| Crystal | Symmetry | Method | Remark | ΔEf [eV atom⁻¹] |
|---|---|---|---|---|
| AlCuInLiS₄ | I4̄ | r2SCAN meta-GGA | - | -1.1 |
| Cu₂Rh | I4/mmm | r2SCAN meta-GGA | - | 0.1 |
| ordered W₁.₅Mo₁.₅Al | R32 | rev-vdW-DF2 | - | -0.1 |
| CuLiMgZn | F4̄3m | RPA@r2SCAN | - | 0.0 |
| ClCuF₅LiSr | P1 | HSE06 hybrid DFT | - | -2.5 |
| ordered Ga₀.₂In₀.₈As | Cm | MACE-MPA-0 (machine-learned potential) | - | -0.3 |
| Sc3SeTe2 | Immm | AM05 | - | -1.3 |
| Ba2Ag2In | Immm | DFT (PBEsol) | - | -0.3 |
| BeHg₂Te₃ | P3m1 | r2SCAN meta-GGA | - | -0.2 |
| Pt₂W | I4/mmm | RPA@r2SCAN | - | -0.2 |
| PdFe8 | I4/mmm | r2SCAN+rVV10 | - | 0.0 |
| AuBaGaGe₂ | I4̄m2 | DFT (PBEsol) | - | -0.5 |
| InLi₂Pt | F4̄3m | AM05 | - | -0.5 |
| AgCuZnSiTe2Se2 | P1 | PET-OMat-S (machine-learned potential) | - | -0.3 |
| HfTaCSb | P63mc | r2SCAN meta-GGA | - | -0.6 |
| ordered Ga₀.₇₅Al₀.₂₅As₀.₂₅Sb₀.₅P₀.₂₅ | Pm | TM | doubtful: the cell isn't fully relaxed | -0.2 |
| O₅Pd₂Y₂ | P4₂/m | DFT (PBEsol) | - | -2.3 |
| ordered Zr₀.₇₅Ti₀.₂₅CoSi | I4mm | DFT-LDA | doubtful: it includes the strain energy of another functional's geometry | -0.8 |
| MoV | Imma | rev-vdW-DF2 | doubtful: it includes the strain energy of another functional's geometry | -0.1 |
| CdN₃O₆Tl | R3 | SevenNet-0 (machine-learned potential) | - | -0.5 |
| Zr3O | R-3c | r2SCAN+D3(BJ)-ATM | - | -1.6 |
| MoN₂V | P312 | HSE06 hybrid DFT | - | -0.8 |
| In₃O₆Sc | Pmn2₁ | r2SCAN+D3(BJ)-ATM | doubtful: it includes the strain energy of another functional's geometry | -2.2 |
| AlBaHSn | P3m1 | r2SCAN meta-GGA | - | -0.6 |
| Ni₃P₄Sr₂ | P4̄m2 | r2SCAN meta-GGA | - | -0.8 |
| ordered Mg₀.₇₅Hg₀.₂₅S₀.₅Se₀.₅ | R3m | r2SCAN meta-GGA | - | -1.2 |
| AgPd₇ | Fm3̄m | DFT (PBEsol) | - | 0.0 |
| B₂GaN₂P | P3m1 | rVV10 | - | -0.1 |
| ordered InP₀.₅Sb₀.₅ | Cm | DFT-LDA | - | -0.1 |
| Be2Zn3CdSe2S2Te2 | P1 | r2SCAN+SOC | - | -0.7 |
| InSn₂ | I4/mmm | r2SCAN+SOC | - | 0.2 |
| MnFe2ZnN | P4/mmm | r2SCAN+rVV10 | - | -0.2 |